DFT results

| crystal | case | functional | remark | result |
|---|---|---|---|---|
| extra W atom in organosilicate glass (SiCOH) with one methyl group to each Si | Fermi energy at midgap | DD-PBE0 on r2SCAN geometries | not checked against measurements; the glass is a bond-switching model; no lower charge was tried | equilibrium charge state 1 e |
| amorphous InGaO_x (In/Ga = 2/1) | In atom (bonded to 6 O; 3.31 Å from the defect) at interstitial H (charge +1; as a hydroxyl; nearest metals In at 2.5 Å, In at 2.6 Å, In at 2.8 Å, Ga at 2.9 Å and In at 3.0 Å) | HSE06 on r2SCAN geometries | such values missed their lab check, which had only other elements; a learned potential made the glass; includes a lasting rearrangement of the glass | ¹¹⁵In nuclear quadrupole coupling constant (C_Q) -235 MHz |